* Pt3AuZn4 (P4/mmm, #123), (110) face, 4.0 Å film: DFT (r2SCAN) E_surf 1.54 J m-2
* Tl2Cu2HfSe4 (C2/m, #12), (010) face, 7.7 Å film: PET-OMAD-S (machine-learned potential) E_surf 0.42 J m-2
* CrPt3 (P63/mmc), (0001) surface, 4.5 Å film: MACE-MPA-0 (machine-learned potential) E_surf 1.64 J m-2
* PtTe5 (Cmmm, #65), (100) face, 4.1 Å film: DFT-PBEsol E_surf 0.44 J m-2
* Ca4Ag2Ga (R-3m, #166), (10-11) face, 4.4 Å film: DFT (r2SCAN) E_surf 0.68 J m-2
* Cs2Sb (Pnma), (010) surface, 9.5 Å film: HISS (remark: doubtful: it includes the strain energy of another functional's geometry) E_surf 0.23 J m-2
* PtNi5 (P-3m1), (10-10) surface, 8.9 Å film: hybrid DFT (HSE06) (remark: doubtful: it includes the strain energy of another functional's geometry) E_surf 1.73 J m-2
* V2AgO6 (P-1, #2), (100) face, 6.9 Å film: DFT (r2SCAN) (remark: doubtful: it includes the strain energy of another functional's geometry) E_surf 0.41 J m-2
* Ge5Si4C (R3m), (11-20) surface, 5.7 Å film: DFT (r2SCAN) E_surf 0.91 J m-2
* Mo4InGeC2 (P-6m2, #187), (11-20) face, 6.2 Å film: hybrid DFT (HSE06) (remark: doubtful: it includes the strain energy of another functional's geometry) E_surf 2.23 J m-2
* YZnAsO (R-3m), (11-20) surface, 7.8 Å film: DFT-PBEsol E_surf 0.86 J m-2
* LaIr (P63/mmc, #194), (10-10) face, 7.7 Å film: DFT-PBEsol E_surf 1.00 J m-2
* CaRhSi (P4/nmm, #129), (100) face, 4.1 Å film: mBEEF (remark: doubtful: it includes the strain energy of another functional's geometry) E_surf 1.21 J m-2
* FeCo3Pd3 (Imm2, #44), (010) face, 3.5 Å film: EAM (force field) E_surf 1.87 J m-2
* GdScO3 (P21/m, #11), (001) face, 12.0 Å film: MACE-MPA-0 (machine-learned potential) E_surf 0.77 J m-2
* Y4SnC2Bi (P-6m2, #187), (11-20) face, 3.6 Å film: hybrid DFT (HSE06) (remark: doubtful: it includes the strain energy of another functional's geometry) E_surf 0.91 J m-2
* tetragonal TaNi3, (100) face, 5.4 Å film: DFT (LDA) (remark: doubtful: it includes the strain energy of another functional's geometry) E_surf 3.22 J m-2
* TiAg2Cu3Al4 (Cm, #8), (010) face, 4.1 Å film: WC (remark: doubtful: it includes the strain energy of another functional's geometry) E_surf 1.37 J m-2
* orthorhombic LuFeO3 (Pnma), (100) surface, 5.5 Å film: PET-OMat-S (machine-learned potential) E_surf 1.25 J m-2
* CuAl2-type Fe2B, (101) face, 4.8 Å film: DFT-PBEsol E_surf 3.11 J m-2
* Fr2Tl3I5 (C2/m), (010) surface, 10.1 Å film: DFT (r2SCAN) E_surf 0.13 J m-2
* MgCdSe2 (Cm, #8), (010) face, 8.5 Å film: hybrid DFT (HSE06) E_surf 0.39 J m-2
* Ca2Pd6Sb3 (P-62m), (10-10) surface, 6.6 Å film: optB88-vdW (remark: doubtful: it includes the strain energy of another functional's geometry) E_surf 0.85 J m-2
* CoNiB (Fdd2), (010) surface, 6.9 Å film: HSEsol (remark: doubtful: it includes the strain energy of another functional's geometry) E_surf 2.64 J m-2
* MoNiAs (P-62m, #189), (10-10) face, 20.6 Å film: DFT (r2SCAN) E_surf 1.80 J m-2
* Rh5Cu (P4/mmm, #123), (110) face, 7.6 Å film: PET-OMat-S (machine-learned potential) E_surf 2.28 J m-2
* Tl2MnSiSe4 (I-42m, #121), (100) face, 7.9 Å film: DFT (r2SCAN) (remark: not the ground state) E_surf 0.19 J m-2
* ZrPtSi2 (Cmcm, #63), (001) face, 5.9 Å film: r2SCAN+SOC (remark: doubtful: it includes the strain energy of another functional's geometry) E_surf 1.65 J m-2
* Ga4N3As (Cm, #8), (010) face, 6.7 Å film: DFT-PBEsol E_surf 0.63 J m-2
* Ti3VC2N2 (C2/m, #12), (010) face, 7.5 Å film: hybrid DFT (HSE06) (remark: doubtful: it includes the strain energy of another functional's geometry) E_surf 3.03 J m-2
* Sc3CoIn (P63/mmc, #194), (10-10) face, 17.7 Å film: GAM (remark: doubtful: it includes the strain energy of another functional's geometry) E_surf 1.17 J m-2
* Sc2InSe (R-3m), (11-20) surface, 7.3 Å film: DFT (r2SCAN) E_surf 1.04 J m-2